DFT results

According to HSE06@PBE, Ga5AlAs6 in Cm has a calculated energy gap of 1.1 eV.